First-principles data

When HfTiSi4 [Amm2] (-1.5% biaxial strain in the (010) plane, other dimensions held) is calculated with PET-OMAD-S (machine-learned potential), the strain energy per atom is 6.488 meV per atom and the mean in-plane stress (negative in compression) is -4.813 GPa.